## adsorbed H₂Se on clean NiAl(110), coverage 1.08 per nm², intact
r2SCAN+rVV10 results
remark: at best metastable, as a reacted form is lower in r2SCAN+rVV10
net Bader charge on the adsorbate: 0.10 e
work function change on adsorption: -0.70 eV

## MoCl₅ adsorption complex on clean Rh(111), coverage 1.01 per nm², intact
r2SCAN+rVV10 results
remark: the clean slab may have lower forms
net Bader charge on the adsorbate: -0.73 e
work function change on adsorption: 0.54 eV
magnitude of the adsorbate's Hirshfeld spin moment: 1.29 μB

## MoI2 adsorbed on Mo(111)
rev-vdW-DF2 results
net Bader charge on the adsorbate: -0.80 e
work function change on adsorption (one adsorbate per 1.2 nm²): -0.10 eV
highest harmonic wavenumber of the adsorbate: 210 cm-1

## AlCl₃ adsorbed on H-terminated 4H-SiC(0001̄), with one H on each top C atom, coverage 1.02 per nm², intact
r2SCAN+rVV10 results
net Bader charge on the adsorbate: -0.01 e
vacuum level shift on adsorption: 0.59 eV

## acetylacetone (enol) adsorbed on θ-TaN(0001), with a full layer of NH in the places of the next N, coverage 1.12 per nm², intact
r2SCAN+rVV10 results
remark: an idealized termination
net Bader charge on the adsorbate: -0.03 e
work function change on adsorption: 0.02 eV

## Cl2 adsorbed on fluorinated α-Al2O3(0001), with 15.3 bridging F per nm², coverage 0.73 per nm², intact
r2SCAN+rVV10 results
net Bader charge on the adsorbate: 0.01 e
vacuum level shift on adsorption: -0.01 eV

## NMe3 adsorbed on fluorinated monoclinic HfO2(-111), with 18.3 F per nm², coverage 0.76 per nm², intact
r2SCAN+rVV10 results
remark: the surface is metastable, as it has a lower form; a bond of the surface opens
net Bader charge on the adsorbate: 0.18 e
vacuum level shift on adsorption: -0.92 eV

## CH₂C(CH)CH₂(ads) on Ru(101̄1)
rev-vdW-DF2 results
net Bader charge on the adsorbate: -0.63 e
work function change on adsorption (one adsorbate per 0.93 nm²): -0.61 eV
highest harmonic wavenumber of the adsorbate: 3057 cm-1

## AlHMe2 adsorbed on α-quartz SiO2(0001) with 9.7 geminal silanols per nm², coverage 0.70 per nm², intact
r2SCAN+rVV10 results
net Bader charge on the adsorbate: 0.10 e
vacuum level shift on adsorption: 0.29 eV

## clean beta-phase Si₃N₄(101̄0) substrate after HF adsorption, coverage 0.76 per nm², intact
r2SCAN+rVV10 results
remark: at best metastable, as a reacted form is lower in r2SCAN+rVV10
net Bader charge on the adsorbate: -0.01 e
vacuum level shift on adsorption: -0.49 eV

## CH3N(CH3)CH2CHN(C)CH3 adsorbed on Al/Co-terminated CoAl(110)
rev-vdW-DF2 results
net Bader charge on the adsorbate: -0.94 e
work function change on adsorption (one adsorbate per 0.91 nm²): -1.70 eV
highest harmonic wavenumber of the adsorbate: 3046 cm-1

## hydroxylated anatase TiO₂(001) (4.7 terminal OH per nm²) with adsorbed SiH₂I₂, coverage 0.78 per nm², intact
r2SCAN+rVV10 results
remark: the real surface's reconstruction is left out; at best metastable, as a reacted form is lower in r2SCAN+rVV10
net Bader charge on the adsorbate: 0.07 e
vacuum level shift on adsorption: -0.15 eV

## N/Ti-terminated TiN(100) with adsorbed Ti(NH₃)Br
rev-vdW-DF2 results
net Bader charge on the adsorbate: 0.37 e
work function change on adsorption (one adsorbate per 1.07 nm²): -0.26 eV
highest harmonic wavenumber of the adsorbate: 3402 cm-1

## Me-amd adsorbed on Al-terminated θ-CuAl2(001) precovered with 8.2 N per nm², 1.46 nm² cell, Me-amd: N,N'-dimethylacetamidinate
rev-vdW-DF2 results
remark: the surface itself rearranges; the search may have missed a lower arrangement of the layer; may include a further rebuilding of the surface
net Bader charge on the adsorbate: -0.91 e
work function change on adsorption: -0.75 eV
highest harmonic wavenumber of the adsorbate: 3088 cm-1

## acetic acid adsorbed on bare Si0.5Ge0.5(100), with buckled dimers (p(2×2)), coverage 0.82 per nm², intact
r2SCAN+rVV10 results
remark: one random arrangement of the alloy
net Bader charge on the adsorbate: -0.17 e
vacuum level shift on adsorption: -0.94 eV

## adsorbed MoO₂Cl₂ on clean AlN(101̄0), coverage 1.08 per nm², intact
r2SCAN+rVV10 results
remark: partly dissociated, with a bond stretched by over 18%; at best metastable, as a reacted form is lower in r2SCAN+rVV10
net Bader charge on the adsorbate: -0.64 e
vacuum level shift on adsorption: 0.62 eV

## Ru(CH3C(CH2)CH3)Cl3 adsorbed on Al-terminated RuAl(100)
rev-vdW-DF2 results
net Bader charge on the adsorbate: -2.61 e
work function change on adsorption (one adsorbate per 1.07 nm²): 0.98 eV
highest harmonic wavenumber of the adsorbate: 3068 cm-1

## AlCl₃ adsorption complex on clean Cu(100), coverage 0.99 per nm², intact
r2SCAN+rVV10 results
net Bader charge on the adsorbate: -0.21 e
work function change on adsorption: 0.61 eV

## CH₃C on the Si-terminated C49-TiSi₂(021) surface (a < c < b)
rev-vdW-DF2 results
net Bader charge on the adsorbate: -1.73 e
work function change on adsorption (one adsorbate per 1.36 nm²): -0.24 eV
highest harmonic wavenumber of the adsorbate: 2989 cm-1

## ZnEt2 adsorbed on hydroxylated wurtzite ZnO(10-10), with 3.0 terminal OH, 3.0 bridging OH and 3.0 H2O per nm², coverage 0.75 per nm², intact
r2SCAN+rVV10 results
net Bader charge on the adsorbate: -0.01 e
vacuum level shift on adsorption: 0.17 eV

## N2 adsorbed on Co/Si-terminated CoSi(100) precovered with 15.4 Si per nm², 1.17 nm² cell
rev-vdW-DF2 results
net Bader charge on the adsorbate: -0.03 e
work function change on adsorption: 0.00 eV
highest harmonic wavenumber of the adsorbate: 2337 cm-1

## NiO(tmeda) adsorbed on Ni(111), tmeda: tetramethylethylenediamine
rev-vdW-DF2 results
net Bader charge on the adsorbate: -0.17 e
work function change on adsorption (one adsorbate per 1.32 nm²): -1.99 eV
highest harmonic wavenumber of the adsorbate: 3046 cm-1

## Ir(PF₃)(ads) on Ir(111)
rev-vdW-DF2 results
net Bader charge on the adsorbate: -0.02 e
work function change on adsorption (one adsorbate per 1.03 nm²): -0.10 eV
highest harmonic wavenumber of the adsorbate: 838 cm-1

## NF₃ adsorbed on H-terminated Si(111), with one H on each top Si atom, coverage 0.87 per nm², intact
r2SCAN+rVV10 results
remark: at best metastable, as a reacted form is lower in r2SCAN+rVV10
net Bader charge on the adsorbate: -0.02 e
vacuum level shift on adsorption: 0.06 eV

## NiI adsorbed on the (010) surface of NiSi with mixed Ni/Si termination (lattice parameters b < a < c)
rev-vdW-DF2 results
net Bader charge on the adsorbate: -0.53 e
work function change on adsorption (one adsorbate per 1.16 nm²): -0.04 eV
highest harmonic wavenumber of the adsorbate: 266 cm-1

## SiHCH₃ surface species on a Mo₃Si(110) slab with silicon termination
rev-vdW-DF2 results
remark: some starts fell apart, so it may be short-lived
net Bader charge on the adsorbate: -0.11 e
work function change on adsorption (one adsorbate per 1.35 nm²): -0.37 eV
highest harmonic wavenumber of the adsorbate: 3041 cm-1

## W(CO)₃(ads) on Si-terminated WSi₂(112), tetragonal phase
rev-vdW-DF2 results
net Bader charge on the adsorbate: -0.05 e
work function change on adsorption (one adsorbate per 1.24 nm²): 0.30 eV
highest harmonic wavenumber of the adsorbate: 1981 cm-1

## Mo((CH3)3CN) adsorbed on Mo/Si-terminated tetragonal MoSi2(110)
rev-vdW-DF2 results
net Bader charge on the adsorbate: -0.35 e
work function change on adsorption (one adsorbate per 1.25 nm²): -0.82 eV
highest harmonic wavenumber of the adsorbate: 3011 cm-1

## AlMe3 adsorbed on a free monolayer of WSe2, coverage 0.66 per nm², intact
r2SCAN+rVV10 results
net Bader charge on the adsorbate: -0.02 e
vacuum level shift on adsorption: 0.21 eV

## hydroxylated β-Ga₂O₃(010) (5.8 terminal + 5.8 bridging OH per nm²) with adsorbed NH₂, coverage 0.73 per nm², intact
r2SCAN+rVV10 results
net Bader charge on the adsorbate: 0.05 e
vacuum level shift on adsorption: -0.35 eV
magnitude of the adsorbate's Hirshfeld spin moment: 0.89 μB

## Ti(CH3NCH2)(N(CH3)2) adsorbed on Si-terminated TiSi(210) (axes b < c < a)
rev-vdW-DF2 results
net Bader charge on the adsorbate: -0.06 e
work function change on adsorption (one adsorbate per 0.97 nm²): -1.09 eV
highest harmonic wavenumber of the adsorbate: 2999 cm-1

## CH₃NH surface species on an Al₃Ti(110) slab with aluminum termination
rev-vdW-DF2 results
net Bader charge on the adsorbate: -0.91 e
work function change on adsorption (one adsorbate per 1.4 nm²): -0.36 eV
highest harmonic wavenumber of the adsorbate: 3318 cm-1